Calculated properties

| Compound | Symmetry | System | Theory | Work function [eV] |
|---|---|---|---|---|
| Ni3Fe | No. 12 | (100) facet, terminated by 2 Ni over FeNi | r²SCAN | 4.8 |
| PrNiGe2 | Cmcm | (001) surface, ending in PrNiGe2 over PrNiGe2 | r²SCAN | 3.9 |
| In3Rh2Ba2 | No. 12 | (001) facet, terminated by Rh over Ba | r²SCAN | 2.4 |
| Cu3AsSe3S | Cm | (20-1) surface, ending in Cu2SeS over Cu | r²SCAN | 5.5 |
| beta-AlAu2 | - | (021) facet, terminated by AlAu2 over Au | r²SCAN | 4.7 |
| Zn2Ba3As4 | No. 12 | (010) facet, terminated by Zn2Ba3As4 over Zn2Ba3As4 | r2SCAN+rVV10 | 3.1 |
| ZrGe | Pnma | (210) surface, ending in Ge over Zr | r²SCAN | 4.1 |
| ScBaO3 | No. 221 | (211) facet, terminated by BaScO over 2 O | r²SCAN | 2.8 |
| TiZr4HfSi4 | No. 83 | (100) facet, terminated by Hf over Si | r²SCAN | 3.3 |
| Mn2Ge | P-62m | (0001) surface, ending in Mn3Ge over Mn3Ge2 | r²SCAN | 3.9 |
| IrY3 | No. 62 | (001) facet, terminated by 2 Y over Y | r²SCAN | 2.7 |
| Zr5Ge3 | No. 193 | (10-11) facet, terminated by Ge over Zr | r²SCAN | 3.5 |
| CuRh2La2Ge3 | No. 38 | (100) facet, terminated by LaRhCuGe over LaRhGe2 | r²SCAN | 3.4 |
| GeSi7 | No. 215 | (100) facet, terminated by 2 Si over 2 Si and 2 Si | r²SCAN | 5.1 |
| MnZrGe | No. 62 | (001) facet, terminated by Ge over Zr | r²SCAN | 3.8 |
| MgAuGa | P-62m | (11-20) surface, ending in Ga over 2 Mg | r²SCAN | 3.8 |
| Ga3Co2La3 | No. 12 | (001) facet, terminated by La over Co | r²SCAN | 2.2 |
| VCr2Te4 | No. 12 | (100) facet, terminated by Te over V | r²SCAN | 5.4 |
| GaPd4Mg3 | No. 139 | (001) facet, terminated by 2 Mg over 2 Pd | r²SCAN | 3.4 |
| La3Ta2N6 | I4/mmm | (001) surface, ending in N over La | r²SCAN | 1.8 |
| Sc3Zn3O | Fd-3m | (100) surface, ending in 4 Sc over Sc | r²SCAN | 3.2 |
| In4IrSc5 | No. 123 | (100) facet, terminated by 2 Sc (out of 5 Sc) over 4 In (out of IrIn4) and 5 Sc | r²SCAN | 3.5 |
| InIr4Sr2Sb3 | No. 115 | (101) facet, terminated by 2 Sr over IrIn | r²SCAN | 2.2 |
| CaSi3 | No. 139 | (101) facet, terminated by half a plane of Si over Ca | r²SCAN | 3.9 |
| CrNbSi | No. 189 | (11-21) facet, terminated by 2 Si over 2 Nb | r²SCAN | 4.6 |
| AgV2P4O14 | No. 2 | (01-1) facet, terminated by O over Ag, P and O | r²SCAN | 5.4 |
| VNb3Se6 | No. 182 | (10-11) facet, terminated by Nb over Se, Se, Nb, Se and V | r²SCAN | 4.2 |
| HfMo2 | Fd-3m | (311) surface, ending in half a plane of Mo over Hf | r²SCAN | 3.9 |
| Ba5P9 | No. 43 | (111) facet, terminated by Ba over BaP | r2SCAN+rVV10 | 2.7 |
| Heusler AlTiZr2 | - | (111) facet, terminated by Zr over Al | r²SCAN | 3.0 |
| IrLaGe2 | No. 63 | (110) facet, terminated by La over Ge | r²SCAN | 3.2 |
| PtPb3Bi | P42/mnm | (100) surface, ending in Pb over Bi and Pb | r2SCAN+rVV10 | 3.9 |